Formula	Symmetry	Theory	Net magnetic moment [μB per atom]
FeCu2Al3	Cmmm	DFT (r2SCAN)	0.00